Simulation summary

fcc Cu Σ9 (114)[11̄0] symmetrical tilt grain boundary with Mg impurity, Cu substitutional site, 3.6 Å off the boundary plane, 1 solute/1.08 nm²
functional: r2SCAN
remark: this method missed its lab check
energy of the segregated solute minus that of the solute on a substitutional site in bulk Cu: -0.13 eV